Q: What does ωB97M-V/SMD//B3LYP-D4 give for the second intermediate in the aqueous cleavage of the Si-Si bond of Si(OH)3-SiH2PH2 (a cluster model of phosphorus-doped silicon) by OH⁻ (3 further explicit waters, etchant at 1 mol/L, associative path; at this point: with the bond broken and a new group on the center)?
A: The IAO partial charge of the central Si is 1.92 e and the partial charge on the leaving silicon from intrinsic atomic orbital analysis is -0.20 e.

Q: What does r2SCAN ΔSCF give for an O atom (neighbours In at 2.04 Å (which has 5 O), In at 2.08 Å (6 O), In at 2.10 Å (4 O); 2.67 Å from the defect) at an O vacancy holding one H (charge -1; as H on metal; the missing O was bonded to 2 In and 2 Zn; nearest metals Zn at 1.7 Å, In at 1.9 Å, Zn at 2.2 Å, In at 2.4 Å and Zn at 3.3 Å) in amorphous In-Ga-Zn oxide (In:Ga:Zn = 3:1:1) (remark: not checked against measurements; a learned potential made the glass; it may ionize in a larger cell; metals trap two of the electrons, and in HSE06 such forms are almost never as stable as charge +1; without the cell's charged background, about 0.2 eV higher per unit of positive charge)?
A: The O 1s core-level shift (CLS) from the mean O binding energy in the pristine film is -0.57 eV.

Q: What does r2SCAN+rVV10 give for Sr- and Nb-codoped o-HfO2 (Pca2₁), Sr at 6.25% and Nb at 12.5% of the cation sublattice (stress-free, single Hf26Nb4Sr2O64 special quasirandom structure, lowest-barrier path found without constraints for polarization reversal in 32 formula units)?
A: The saddle-point volume per cation site is 33.90 Å³ and the calculated energy gap (at the transition state) is 3.46 eV.

Task: estimate the DFT-r2SCAN result for a V_O–2H complex near the a-Al2O3/β-Ga2O3(-201) interface (a-Al2O3 side of interface 2, d = 0.7 Å) (remark: one site in one model; a lower structure may be missing; the passivant doesn't stay bonded at the defect; its depth differs with its charge; not checked against measurements).
Answer: binding energy (positive if bound) relative to 2 free H atoms (Fermi level at the VBM of β-Ga2O3) 8.95 eV and binding energy (positive if bound) relative to 2 free H atoms (Fermi level at mid-gap of β-Ga2O3) 5.93 eV

Task: estimate the transition-state theory on HSE06//r2SCAN+rVV10 with r2SCAN+rVV10's prefactor result for a single Zr adatom on bare α-quartz SiO2(0001), closed by siloxane bridges (remark: the same calculation in r2SCAN+rVV10 missed its lab check on barriers; only a scale, as the barrier is under 3 kT).
Answer: Γ_hop per path in the easiest direction at 25 °C 1.8e+12 s⁻¹, Γ_hop per path in the easiest direction at 100 °C 2e+12 s⁻¹, Γ_hop per path in the easiest direction at 250 °C 2.3e+12 s⁻¹ and Γ_hop per path in the easiest direction at 400 °C 2.5e+12 s⁻¹

Task: estimate the r2SCAN+rVV10 result for the band of the bend of OH bonded to two Zn (the higher in wavenumber of 2 such; one mode per cell) at the reacting site after the step O-H* + O-WF5* → (O)2WF4* + HF (earlier: WF6 binds at O-H and loses F as HF) on a-InGaZnO4 (6.9 OH/nm²) (computational cell 1.2 nm² in area) (remark: such values missed their lab check in r2SCAN+rVV10; one small patch, and a learned potential made the glass; the product may have lower forms).
Answer: harmonic normal-mode frequency 941 cm-1 and harmonic frequency with H replaced by D 696 cm-1

Q: What does r2SCAN+rVV10 give for one Zn atom on free-standing monolayer 1H-MoS2 with O in place of both S atoms of one column (remark: this method missed its lab check)?
A: The E_bind at the most favourable binding site, free-atom reference, positive when bound is 0.33 eV, the energy at the penetration transition state, referenced to the free atom is 4.56 eV, the most favorable site energy measured from bulk zinc is 1.35 eV, the energy change on moving one Zn atom from the bulk to the transition state for crossing the sheet is 6.24 eV, the lowest-energy-site energy with respect to an adatom on the pristine monolayer is -0.14 eV and the energy change from an adatom on the pristine sheet to the transition state for crossing the sheet is 4.75 eV.

Q: What does DFT (LDA) give for Ruddlesden-Popper-type Sr4Zr3O10 ((001) epilayer, biaxial strain 0%, SG P21/c, ideal R-P axes, a ≤ b) (remark: the same calculation in PBEsol on the r2SCAN+rVV10 structure missed its lab check; the Ruddlesden-Popper cell can't hold tilts that may lower it)?
A: The optical relative permittivity parallel to a is 4.46, the high-frequency dielectric constant along b is 4.46 and the optical-frequency dielectric constant for E ∥ c is 4.41.

Q: What does HSE06 on r2SCAN geometries give for an In atom (with a share of the trapped electrons; neighbours O at 2.15, 2.17, 2.19 and 2.44 Å; H at 1.89 Å; nearest metal Ga at 2.66 Å; 1.74 Å from the defect) at an O vacancy holding one H (charge -1; as H on metal; the missing O was bonded to 1 In and 2 Ga; nearest metals Ga at 1.6 Å, In at 1.7 Å, Ga at 2.2 Å, Ga at 3.3 Å and In at 3.4 Å) in amorphous indium gallium oxide with an atomic In:Ga ratio of 1:5 (remark: such values missed their lab check, which had only other elements; a learned potential made the glass; metals trap two of the electrons, and in HSE06 such forms are almost never as stable as charge +1; includes a lasting rearrangement of the glass)?
A: The ¹¹⁵In quadrupolar coupling constant C_Q is -125 MHz and the EFG asymmetry parameter η is 0.83.

Q: What does DD-PBE0 on HSE06 geometries give for a substitutional boron impurity at the aluminum site adjacent to a substitutional lithium impurity at the aluminum site in AlN (charge 0, spin 1, about C1 symmetry, nucleus: Al with 4 N at 1.87 to 1.96 Å, 1.96 Å from the atom with the most spin)?
A: The quadrupole coupling constant CQ(²⁷Al) is 6.27 MHz and the net spin within the atom's Voronoi cell is -0.001 electrons.

Q: What does DFT-r2SCAN give for an O atom (bonded to 2 In and 1 Zn; 2.90 Å from the defect) at interstitial H (charge +1; as a hydroxyl; nearest metals Zn at 2.4 Å, In at 2.7 Å, In at 2.7 Å, In at 2.8 Å and Zn at 2.9 Å) in In-Ga-Zn oxide (amorphous, 2:1:2 metal atomic ratio) (remark: not checked against measurements; a learned potential made the glass; without the cell's charged background, about 0.2 eV higher per unit of positive charge; with the core hole its sign may differ)?
A: The O 1s binding energy shift in the initial-state approximation, relative to the O mean in the pristine film is -0.64 eV and the defect-induced initial-state shift in the O 1s binding energy of the same atom is -0.30 eV.

Q: What does transition-state theory with Eckart tunneling on CCSD(T)//ωB97X-D3(BJ) give for the oxidative addition PtCl2(CO)2(g) + H2S(g) → PtH(SH)Cl2(CO)2(g) (remark: the same calculation in ωB97M-V missed its lab check on rates; may be far slower at low pressure; its basis overbinds saddles with such heavy atoms, so the barrier is probably too low)?
A: The common logarithm of the high-pressure limiting rate coefficient in cm³ molecule⁻¹ s⁻¹ at 100 °C is -34.9, the common logarithm of the high-pressure limiting rate coefficient in cm³ molecule⁻¹ s⁻¹ at 200 °C is -30.3, the common logarithm of the high-pressure limiting rate coefficient in cm³ molecule⁻¹ s⁻¹ at 300 °C is -27.3 and the common logarithm of the high-pressure limiting rate coefficient in cm³ molecule⁻¹ s⁻¹ at 400 °C is -25.2.